Computed values

formula & symmetry & functional & result \\
\hline
V$_{4}$O$_{3}$F$_{9}$ & P1, triclinic & r2SCAN+U & number of electrons in occupied 3d states per V atom 2.9; centroid of the occupied V 3d PDOS (E$_{VBM}$ = 0) -3.48 eV; number of electrons in occupied 2p states per O atom 4.6; centroid of the occupied O 2p PDOS (E$_{VBM}$ = 0) -3.89 eV; number of electrons in occupied 2p states per F atom 5.6; centroid of the occupied F 2p PDOS (E$_{VBM}$ = 0) -4.91 eV \\
ReH$_{7}$C$_{2}$O$_{5}$ & P-1, triclinic & r2SCAN+rVV10 & number of electrons in occupied 2p states per O atom 4.7; centroid of the occupied O 2p PDOS (E$_{VBM}$ = 0) -2.63 eV \\